{"formula": "initially clean amorphous InGaZnO4 after adsorption of 6.0 HBr/nm²", "case": "surface unit cell of 1.16 nm²", "xc": "r2SCAN+rVV10", "remark": "a rebuilt layer, which a real surface needn't reach; from a provisional projection; one patch of a glass that a learned potential made", "mean ICOHP of the intact back bonds to O before the modification (surface In bonded to 1 Br of the added atoms) [eV]": -4.43, "mean ICOHP of the intact back bonds to O after the modification (surface In bonded to 1 Br of the added atoms) [eV]": -3.52}
{"formula": "Ni substituting for Si at the asymmetric 104° grain boundary (2 -3 5)/(-1 0 -1) in MnP-type NiSi", "case": "energetically preferred among the arrangements tried, N_antisite/A = 6.33 nm⁻²", "xc": "DFT-PBEsol", "remark": "not checked against measurements; may depend on the cell's size", "segregation energy from a substitutional site in bulk NiSi (negative if bound) (mean per antisite atom) [eV]": -1.33}
{"formula": "cyclo[CCHCHCHCH]* → cyclo[CCCHCHCH]* + H* on Al/Sc-terminated Al3Sc(111)", "xc": "harmonic transition-state theory on rev-vdW-DF2", "remark": "this method missed its lab check on barriers", "log10 of the forward rate constant in s⁻¹ (200 °C)": 0.8, "log10 of the forward rate constant in s⁻¹ (300 °C)": 3.0, "log10 of the forward rate constant in s⁻¹ (400 °C)": 4.5, "log10 of the backward rate constant in s⁻¹ (300 °C, per site at unit coverages)": 1.3}
{"formula": "the aqueous conversion of [Ce(C2H4NO2)2(H2O)5]⁺ (tricapped trigonal prismatic, doublet, ligand bound by 2 amine N and 2 carboxyl O) to [Ce(C2H4NO2)2(H2O)6]⁺ (capped square antiprismatic, doublet, ligand bound by 1 amine N and 2 carboxyl O)", "case": "balanced by liquid water; ligand, in any protonation state: glycinate", "xc": "PBE0-D3(BJ)/SMD//B3LYP-D4 with no outer waters", "remark": "not checked against measurements", "standard Gibbs energy change at 25 °C [kJ/mol]": 8.0}
{"formula": "amorphous In-Ga-Zn oxide (In:Ga:Zn = 1:3:6)", "case": "In atom (neighbours O at 2.03, 2.11, 2.14, 2.19 and 2.41 Å; nearest metal Ga at 3.18 Å; 4.86 Å from the defect) at an O vacancy (charge +1; the missing O was bonded to 2 Ga and 2 Zn; nearest metals Ga at 1.8 Å, Zn at 2.2 Å, Zn at 2.4 Å, Ga at 3.0 Å and Zn at 3.1 Å)", "xc": "LAK on r2SCAN geometries", "remark": "not checked against measurements; a learned potential made the glass; it may ionize in a larger cell; the isotropic part lacks core polarization; this form is never the stable one in HSE06", "isotropic ¹¹⁵In hyperfine coupling [MHz]": 141, "principal ¹¹⁵In hyperfine value (smallest in size) [MHz]": 138, "principal ¹¹⁵In hyperfine value (middle in size) [MHz]": 138, "principal ¹¹⁵In hyperfine value (largest in size) [MHz]": 145}
{"formula": "cubic BN", "case": "boron–nitrogen divacancy (V_{B}–V_{N}), lowest-energy configuration for each charge state", "xc": "DFT-r2SCAN", "remark": "not checked against measurements", "lowest principal value of the elastic dipole (positive if it expands the crystal) (charge 0) [eV]": -3.0, "middle principal value of the elastic dipole (positive if it expands the crystal) (charge 0) [eV]": 15.0, "highest principal value of the elastic dipole (positive if it expands the crystal) (charge 0) [eV]": 15.0}
{"formula": "amorphous SiOCN with 11 at.% H (Si40O40N18C10H14 model)", "case": "one NH3 molecule, at one cell's bottleneck, in a ring of 8 Si, 1 C, 2 N and 5 O atoms, centred 2.03 Å from the nearest atom of the undisturbed glass, closest contact H to H 2.07 Å", "xc": "rev-vdW-DF2 on r2SCAN+rVV10 geometries", "remark": "not checked against measurements; the glass is a bond-switching model", "barrier to permeation (highest point of the easiest path through the glass, relative to the free gas) [eV]": 0.27, "barrier to diffusion (highest point of the easiest path through the glass, relative to the lowest site) [eV]": 0.97}
{"formula": "bare C54-TiSi2(001)", "case": "inhibitor layer of butylphosphonic acid (bound by BuPO3H2 → PC4H10O3* + H*), 1.57 nm² cell", "xc": "rev-vdW-DF2//r2SCAN+rVV10", "remark": "r2SCAN+rVV10 missed its lab check on layers' densities and losses; sensitive to the site; the slab has a lower form", "reaction energy per added molecule (from 3.8 to 4.5 per nm²) [eV]": -1.05}
{"formula": "gaseous NiBr", "case": "name: nickel monobromide", "xc": "B2GP-PLYP-D3(BJ)//ωB97X-D3(BJ)", "remark": "not checked against measurements; a ground state's spin is unsure", "adiabatic ionization energy [eV]": 9.56}
{"formula": "surface reaction CH3OH_ads → CH3_ads + OH_ads on CoSi2(111), Si termination", "xc": "rev-vdW-DF2", "remark": "this method missed its lab check", "activation barrier from the adsorbed reactant [eV]": 1.13, "energy of the transition state relative to the gas-phase reactant [eV]": 0.58}
{"formula": "a-Ga2O3:O_i", "case": "peroxo species when q = 0, r(O–Ga) = 1.92, 2.08 Å and, for the partner atom, r(O′–Ga) = 1.89, 2.10 Å", "xc": "HSE06 (relaxed in HSE06)", "remark": "a learned potential made the glass; not checked against measurements, and a related check on crystals missed; the RPA puts such levels lower in energy; one site in one model; includes a lasting rearrangement of the glass", "transition level below conduction band (0/-2) [eV]": 1.69}
{"formula": "the reactant complex of the gas-phase oxidative addition Ru(CO)3 + HCl → RuHCl(CO)3", "case": "singlet", "xc": "ωB97M-V//ωB97X-D3(BJ)", "remark": "not checked against measurements", "enthalpy at 298 K relative to the separated reactants [kJ/mol]": -65.7}